DFT results

According to DFT-PBEsol, CaZrSn2O7 (C2) has a bulk modulus of 101 GPa. At the PET-OMat-S (machine-learned potential) level, Ti4Rh3Au5 (C2/m) shows a bulk modulus of 160 GPa. According to DFT (LDA), NaBaAs (P-6m2) has a bulk modulus of 34 GPa. At the DFT-PBEsol level, Mo3Cr (Immm) shows a bulk modulus of 275 GPa.